{"formula": "layered hexagonal phase of AlN containing calcium at 16.7% and titanium at 16.7% of the cation sites, constrained to stay flat", "case": "epitaxially strained to the (0001) plane of the wurtzite phase at +3% biaxial strain, single Al32Ca8Ti8N48 SQS", "xc": "r2SCAN+rVV10", "mean net Bader charge of Al [e]": 2.51, "mean net Bader charge of Ca [e]": 1.39, "mean net Bader charge of Ti [e]": 2.04, "mean net Bader charge of N [e]": -2.24}
{"formula": "monoclinic hafnium dioxide", "case": "N-on-O substitution neighboring a Ta-on-Hf substitution (NO–TaHf), O site with 3 Hf ligands, mean bond length 2.08 Å, net spin moment 1 μB when the charge is +3 and 0 μB when it is +2, metastable geometry at charge +2", "xc": "DD-r2SCAN", "remark": "one charge is never the lowest (negative U); the pair isn't bound at some charges; such values missed their lab check", "emission linewidth at 0 K for electron capture by the +3 charge state [eV]": 0.55}
{"formula": "SiH3SiH2SiH2 adsorbed on an IrSi(011) slab (axes b < a < c), Si-terminated and precovered with 5.1 F per nm²", "case": "1.57 nm² surface supercell", "xc": "RPBE//rev-vdW-DF2", "remark": "the same calculation in rev-vdW-DF2 missed its lab check on clean surfaces", "E_f (vs. SiH4(g), H2(g)) [eV]": -0.46}
{"formula": "aqueous acid attack by H3O⁺ on cluster-modeled ZrO2 (Zr(OH)3-OZr(OH)3) with hydrolytic Zr-O bond rupture", "case": "4 extra explicit H2O, [etchant] = 1 M, hydrolysis pathway", "xc": "LC-ωPBE-D3(BJ)/SMD//B3LYP-D4", "remark": "this method missed its lab check; the change with temperature is unreliable; the metal has fewer neighbors than in many solids, so may react far more easily than its film; the metal may hold too few waters; ωB97M-V's barriers on metals are below measured ones; forms with a further bridge, which can be much lower, were left out", "log10 of the Eyring rate constant per bond (s⁻¹) at 80 °C and 1 M etchant": 4.9, "log10 of the Eyring rate constant per bond (s⁻¹) at 160 °C and 1 M etchant": 6.3}
{"formula": "bare Cu(111) slab", "case": "N atom (bonded to 2 C and Ti; N-C 1.45 to 1.46 Å, N-Ti 1.91 Å) of intact adsorbed Ti(NMe2)4, adsorbed at a surface density of 0.67 × 10¹⁴ per cm²", "xc": "PBEsol ΔSCF on r2SCAN+rVV10 geometries", "remark": "not checked against measurements", "N 1s BE shift vs. N bonded to 2 C and Ti in Ti(NMe2)4(g) (adsorbate-free surface WF added) [eV]": 0.22}
{"formula": "SiICH3* → CH3* + SiI* on the Si-terminated C49-TiSi2(021) surface (a < c < b)", "xc": "rev-vdW-DF2", "stretched C-Si bond length in the TS geometry (bond breaking) [Å]": 2.14, "modulus of the imaginary harmonic frequency of the transition structure on a rigid slab [cm^-1]": 249, "net adsorbate charge at the transition state from Bader analysis [e]": -0.37, "E_ZPE(TS) − E_ZPE(IS) [eV]": -0.06}
{"formula": "α-AlF3(01-12) carrying one AlF3 adspecies", "case": "reaction Al(DME)* + 3 F* → AlF3(DME)(g) (DME = 1,2-dimethoxyethane) at the added Al atom (originally bonded to 5 F), surface unit cell of 1.92 nm²", "xc": "RPBE//r2SCAN+rVV10", "remark": "not checked against measurements; a state may be metastable", "energy change on desorption of the etch product [eV]": 1.76}
{"formula": "Zr at the coincidence-site interface formed by Cu(111) and 3C-SiC(-1-1-1) with C termination", "case": "solute coverage 1 atom per 0.72 nm², 13:9 coincidence cell, 13.9° rotation, SiC strained -1.4% and -1.4%", "xc": "r2SCAN", "remark": "not checked against measurements; an idealized interface, with no sites tried inside the SiC; includes a transfer of charge that parted faces wouldn't have", "surface segregation energy, substitutional solute in bulk Cu to the SiC fracture surface, negative if bound [eV]": -3.54}
{"formula": "nickel monoaluminide", "sg": "Pm-3m", "case": "freestanding nanowire (growth direction [111], diameter 1.92 nm), 122 atoms/cell, cell formula Al61Ni61", "xc": "PBEsol on rescaled r2SCAN geometries", "remark": "this method missed its lab check on elements' work functions", "work function Φ [eV]": 4.75}
{"formula": "surface-hydroxylated (0001) α-Al2O3 (areal density of bridging OH = 15.3 nm⁻²)", "case": "C atom (bonded to 3 H and N; one of 6 alike) of intact adsorbed Ta(NtBu)(NMe2)3, adsorbed at a surface density of 0.73 × 10¹⁴ per cm²", "xc": "r2SCAN on r2SCAN+rVV10 geometries", "C Bader charge (ground state) [e]": 0.32, "QTAIM charge of C in the presence of the core hole, including the hole's charge [e]": -0.77, "increase in the adsorbate's Bader electron population with the core hole (an overestimate of the charge transfer)": 0.08, "difference between the highest and lowest initial-state C 1s shifts of like atoms [eV]": 0.44}
{"formula": "gaseous GaH3(SMe2)", "case": "name: (dimethyl sulfide)trihydridogallium", "xc": "binary-encounter-Bethe (BEB) theory on G0W0 levels//ωB97X-D3(BJ)", "remark": "not checked against measurements", "electron kinetic energy at the ionisation cross-section peak (E_peak) [eV]": 69}
{"formula": "formation of [Ce(C2O4)2(OH)(H2O)2]²⁻ from [Ce(C2O4)2(H2O)4]⁻ in water with release of H2O and H⁺", "case": "ligand, in any protonation state: oxalate", "xc": "ωB97M-V/SMD//B3LYP-D4 with no outer waters and a literature proton hydration energy", "remark": "this method missed its lab check; the method's mean absolute error on like measurements is 4.1 log units", "acid dissociation constant (pKa) at 25 °C": 12.8, "ΔG°_rxn(25 °C) [kJ/mol]": 73.3}
{"formula": "a Si dangling bond (backed by two Si and one O) with added O near the interface of HfO2/SiO2 on Si(001)", "case": "0.6 Å into the Si from interface 1, the upper (001) face of Si against SiO2", "xc": "HSE06", "remark": "one site in one model; the site was built around H, so may be tight; a lower structure may be missing; the passivant also bonds to other atoms; the defect moves or rebonds away from this site; not checked against measurements", "energy gain on capture of a free O atom (positive if bound) without change of the charge state +1 [eV]": 6.71, "energy gained on binding a free oxygen atom when the Fermi level lies at the valence band maximum of silicon [eV]": 6.71, "O detachment energy to a free atom (electron chemical potential at Si midgap, positive if bound) [eV]": 6.55}
{"formula": "low quartz (silicon dioxide)", "case": "Hf-on-Si substitution neighboring a Hf-on-Si substitution (HfSi–HfSi), charge +1, spin 1/2, about C1 symmetry, nucleus: O with 1 Si at 1.61 Å and 1 Hf at 1.90 Å, 2.51 Å from the atom with the most spin", "xc": "PBEsol on HSE06 geometries", "a_iso(¹⁷O) [MHz]": -4.20, "electron–nuclear dipolar coupling constant T for ¹⁷O (A∥ = A_iso + 2T) [MHz]": -13.3, "¹⁷O quadrupolar coupling constant C_Q [MHz]": -2.25, "integrated spin magnetization in the atom's Voronoi volume [electrons]": 0.082}
{"formula": "diamond cubic Si", "sg": "Fd-3m", "case": "interstitial Co, charge 0, spin 1/2, about D3d symmetry, nucleus: Co with 6 Si at 2.33 Å, part of the defect and with the most spin", "xc": "r2SCAN on HSE06 geometries", "remark": "not HSE06's ground state", "integrated spin magnetization in the atom's Voronoi volume [electrons]": 1.157}
{"formula": "volume diffusion of argon in ruthenium", "xc": "r2SCAN", "remark": "this method missed its lab check", "Q = E_f + E_m (E_f = 0 if no defect must form) [eV]": 3.72}